Simulation summary

When a rhombohedral Co3Ni2(0001) slab (R-3m) (thickness t = 10.0 Å) is calculated with GGA-PBEsol, the surface energy is 2.2 J/m². When a sheet of SiSbSe3 (R-3) (2 layers) is calculated with HSE06+D3, the mean electron effective mass is 0.16 electron masses.